Simulation summary

Calculations on Ga2CS in R3m ([0001] axis strained uniaxially by -1%) with AM05 yield an energy difference ΔE with respect to the unstrained lattice of 0.633 meV atom⁻¹ and a stress along the uniaxial loading direction (positive for tension) of -1.318 GPa.

Calculations on WMoS2Se2 in Cm (+1% biaxial strain in the (100) plane) with PBE+D3(BJ) yield an energy difference ΔE with respect to the unstrained lattice of 2.686 meV atom⁻¹ and an avg. in-plane stress (+ = tension) of 2.476 GPa.

With PET-OMat-S (machine-learned potential), we obtain for MnZn3 in P4/mmm (+0.75% (100) biaxial strain) (remark: doubtful) an energy difference ΔE with respect to the unstrained lattice of 0.726 meV atom⁻¹ and an avg. in-plane stress (+ = tension) of 1.210 GPa.

With DFT-PBE, we obtain for Y3Sc4N7 in Cm (-3% (001) biaxial strain) an energy difference ΔE with respect to the unstrained lattice of 31.77 meV atom⁻¹ and an avg. in-plane stress (+ = tension) of -13.45 GPa.

With DFT (LDA), we obtain for CaCu5-type YCu5 in P6/mmm (-0.5% (0001) biaxial strain) an energy difference ΔE with respect to the unstrained lattice of 0.493 meV atom⁻¹ and an avg. in-plane stress (+ = tension) of -0.993 GPa.

Calculations on chalcopyrite MgSiN2 in I-42d (-0.8% uniaxial strain along [001]) with DFT-r2SCAN yield an energy difference ΔE with respect to the unstrained lattice of 0.187 meV atom⁻¹ and a stress along the uniaxial loading direction (positive for tension) of -0.701 GPa.

With MEAM (force field), we obtain for rock-salt titanium mononitride ([110] axis strained uniaxially by +1.5%) an energy difference ΔE with respect to the unstrained lattice of 2.709 meV atom⁻¹ and a stress along the uniaxial loading direction (positive for tension) of 5.976 GPa.

With DFT-PBEsol, we obtain for Co3NiSi4 in R3 (uniaxially strained by -4.5% along [1-100], zero transverse strain) (remark: doubtful) an energy difference ΔE with respect to the unstrained lattice of 30.34 meV atom⁻¹.